{"compound": "Hg2SeS", "space_group": "C2/m", "method": "DFT (r2SCAN)", "conduction-band effective mass [m₀]": 0.50}